First-principles data

ordered Y3PTe0.5Se1.5 (001) surface in C2/m, terminated by a half-occupied layer of Te, with Y beneath by r²SCAN => tensile surface stress averaged over directions 1.3 N/m